First-principles data

compound	symmetry	theory	result
tetragonal CmZnAl3	I4mm, tetragonal	DFT (r2SCAN)	states at the Fermi level per eV per atom of its element (Cm 6d) 0.56; states at the Fermi level per eV per atom of its element (Cm 5f) 0.22; states at the Fermi level per eV per atom of its element (Zn 3d) 0.012; states at the Fermi level per eV per atom of its element (Al 3p) 0.16
trigonal VMnFe	P3m1, trigonal	DFT (r2SCAN)	states at the Fermi level per eV per atom of its element (V 3d) 0.32; states at the Fermi level per eV per atom of its element (Mn 3d) 0.28; states at the Fermi level per eV per atom of its element (Fe 3d) 0.34
monoclinic Ti2Zn2Al7	C2/m, monoclinic	DFT (r2SCAN)	states at the Fermi level per eV per atom of its element (Ti 3d) 0.85; states at the Fermi level per eV per atom of its element (Zn 3d) 0.014; states at the Fermi level per eV per atom of its element (Al 3p) 0.18
tetragonal Sr2PdPt3Zn4	P-4m2, tetragonal	DFT (r2SCAN)	states at the Fermi level per eV per atom of its element (Sr 4d) 0.32; states at the Fermi level per eV per atom of its element (Pd 4d) 0.18; states at the Fermi level per eV per atom of its element (Pt 5d) 0.15; states at the Fermi level per eV per atom of its element (Zn 3d) 0.007
Sr5Fe3W2O15	I4/m	r2SCAN+U	states at the Fermi level per eV per atom of its element (Sr 4d) 0.004; states at the Fermi level per eV per atom of its element (Fe 3d) 0.78; states at the Fermi level per eV per atom of its element (W 5d) 0.055; states at the Fermi level per eV per atom of its element (O 2p) 0.021
tetragonal BaTiIr	P4/nmm, tetragonal	DFT (r2SCAN)	states at the Fermi level per eV per atom of its element (Ba 5d) 0.87; states at the Fermi level per eV per atom of its element (Ti 3d) 1.22; states at the Fermi level per eV per atom of its element (Ir 5d) 0.19
Pd2Pt9Au	P4/mmm	DFT (r2SCAN)	states at the Fermi level per eV per atom of its element (Pd 4d) 1.74; states at the Fermi level per eV per atom of its element (Pt 5d) 1.54; states at the Fermi level per eV per atom of its element (Au 5d) 0.39
hexagonal ZrPtAl	P-62c, hexagonal	DFT (r2SCAN)	states at the Fermi level per eV per atom of its element (Zr 4d) 1.01; states at the Fermi level per eV per atom of its element (Pt 5d) 0.25; states at the Fermi level per eV per atom of its element (Al 3p) 0.41
tetragonal VCrPt14	P4/mmm, tetragonal	DFT (r2SCAN)	states at the Fermi level per eV per atom of its element (V 3d) 1.29; states at the Fermi level per eV per atom of its element (Cr 3d) 1.10; states at the Fermi level per eV per atom of its element (Pt 5d) 1.08
monoclinic Y6GeAs3S2	C2/m, monoclinic	DFT (r2SCAN)	states at the Fermi level per eV per atom of its element (Y 4d) 0.28; states at the Fermi level per eV per atom of its element (Ge 4s) 0.001; states at the Fermi level per eV per atom of its element (Ge 4p) 0.17; states at the Fermi level per eV per atom of its element (As 4s) 0.001; states at the Fermi level per eV per atom of its element (As 4p) 0.066; states at the Fermi level per eV per atom of its element (S 3p) 0.037
orthorhombic Ag14AuAl	Amm2, orthorhombic	DFT (r2SCAN)	states at the Fermi level per eV per atom of its element (Ag 4d) 0.038; states at the Fermi level per eV per atom of its element (Au 5d) 0.067; states at the Fermi level per eV per atom of its element (Al 3p) 0.51
LuAuIn	P-62m	DFT (r2SCAN)	states at the Fermi level per eV per atom of its element (Lu 5d) 0.44; states at the Fermi level per eV per atom of its element (Lu 4f) 0.001; states at the Fermi level per eV per atom of its element (Au 5d) 0.053; states at the Fermi level per eV per atom of its element (In 5s) 0.024; states at the Fermi level per eV per atom of its element (In 5p) 0.25